Simulation summary

Task: estimate the RPBE ΔSCF on r2SCAN+rVV10 geometries result for a surface Co atom (bonded to 9 Co, and to O of the adsorbate; 0.1 Å above the adsorbate-free surface's top heavy atom; one of 2 alike) beside intact adsorbed tBuCOOH on adsorbate-free Co(0001) (coverage 1.19 per nm²) (remark: its lab check passed, but had no case like this; about the mean of a spin-split line).
Answer: Co 2p3/2 CLS relative to the substrate component -0.24 eV